Zn3BeTe4 (P-43m, #215), Li dopant on a Be site | r2SCAN+rVV10 with HSE06 band edges | transition level above valence band (0/-1): 0.10 eV | transition level below conduction band (0/-1): 2.68 eV
bixbyite scandium oxide, Mg interstitial migration, q = +2 | RPA+ on r2SCAN's orbitals (remark: 1 of the search's elastic bands or relaxations gave no result, which could hide a lower path; this method missed its lab check) | migration barrier (in all three dimensions): 1.63 eV
CaTi2O5 (Pbam, #55), native O interstitial | r2SCAN with HSE06 band edges (remark: further charges may be stable) | transition level above valence band (+3/+2): 0.71 eV | transition level below conduction band (+3/+2): 3.58 eV | transition level above valence band (+2/0): 0.97 eV | transition level below conduction band (+2/0): 3.32 eV | transition level above valence band (0/-2): 2.35 eV | transition level below conduction band (0/-2): 1.94 eV
NdBi2O4Br (P4/mmm, #123), Pb dopant on a Bi site | HSE (remark: 4f levels left out) | transition level above valence band (+1/0): 0.32 eV | transition level below conduction band (+1/0): 1.82 eV | transition level above valence band (0/-1): 0.46 eV | transition level below conduction band (0/-1): 1.68 eV
V5Sb4(110) surface (I4/m, #87), Sb-terminated, with V beneath | r²SCAN | surface energy: 0.55 J/m²
silver aluminate (AgAlO2) (P6_3/mmc, #194), Eu dopant on an Ag site, μ_i fixed by the host's decomposition phases | r2SCAN with HSE06 band edges (remark: further charges may be stable) | formation energy with Fermi level in mid gap: 4.39 eV
HfNiGe(100) surface (Pnma, #62), Hf-terminated, with Ni beneath | r²SCAN | tensile surface stress averaged over directions: 0.8 N/m
HfIn(100) surface (P4/mmm, #123), terminated by a half layer of In, with Hf beneath | r²SCAN | work function: 4.19 eV
TiW3 (Fm-3m), dilute Te solute | r²SCAN (remark: it replaces W) | heat of solution at saturation: 2.53 eV | change of volume: 4.8 Å³ per solute atom
Ba2LaNbO6 (C2/m, #12), O-site vacancy, 4i site at (0.27, 0, 0.2), under the growth conditions most favorable for the defect | r2SCAN with HSE06 band edges (remark: further charges may be stable) | formation energy with Fermi level in mid gap: -1.96 eV
(VxIn1−x)2O3 (x = 0.875) (C2/c, #15), random mixed crystal | r2SCAN+U | volume: 10.5 Å³ per atom
SrSnF6 (Fm-3m, #225), interstitial H atom | r2SCAN with HSE06 band edges | transition level above valence band (+1/-1): 5.99 eV | transition level below conduction band (+1/-1): 2.11 eV
SnS1−xTex (x = 0.375) (Pnma, #62), random mixed crystal | HSE | calculated band gap with spin-orbit coupling: 1.14 eV | calculated least direct gap: 1.44 eV
BaPdS2 (Cmcm, #63), La dopant on a Ba site, under the most favorable growth conditions for the defect | r2SCAN+rVV10 with HSE06 band edges (remark: further charges may be stable) | formation energy with Fermi level at valence band top (charge +1): -0.21 eV
CdZn4O5 (I-4m2), N on O's site, site 4f at 0 0.5 0.06 | HSE | transition level above valence band (0/-1): 1.57 eV | transition level below conduction band (0/-1): 0.32 eV
K2(OH)Br (P2_1/m, #11), Br on the O site | r2SCAN with HSE06 band edges | unpaired electrons (charge +1): 0.00 | unpaired electrons (charge 0): 1 | unpaired electrons (charge -1): 0.00